DFT results

Task: estimate the PBE result for the AlGaPAs(010) surface [Pmc2₁, orthorhombic] (film thickness 6.8 Å).
Answer: calculated bandgap 1.21 eV